DFT results

Calculations on a Cl atom (bonded to Hf; accepting an H bond from O; one of 2 alike) of intact adsorbed HfCl4 on OH-terminated α-Al$_{2}$O$_{3}$(0001) with terminal and bridging OH densities of 5.1 and 5.1 nm⁻², respectively (adsorption density 0.73 nm⁻²) with r2SCAN ΔSCF on r2SCAN+rVV10 geometries (remark: its lab check passed, but had no case like this; a bond of the surface opens) yield a Cl 2p3/2 core-level binding energy (CLBE, from the surface's pre-adsorption vacuum level, aligned to one measured peak) of 204.87 eV.
Calculations on an additional O atom in a-W$_{36}$Si$_{14}$N$_{50}$ (in one cell, at the most stable site, with nearby atoms Si 1.67, W 2.20, W 2.51, W 2.58 Å away, without zero-point energy) with RPBE on rescaled r2SCAN geometries (remark: not checked against measurements; a learned potential made the glass) yield a solution energy E$_{sol}$ at the lowest-energy site (per atom, referenced to triplet O$_{2}$ gas) of -3.52 eV.